Calculated properties

[vdW-DF2] MoF6 adsorbed on W(110), with half a layer of O in threefold hollows (2×1), coverage 0.88 per nm², intact (remark: at best metastable, as a reacted form is lower in r2SCAN+rVV10): d_min(F_ads-W_surf) = 2.19 Å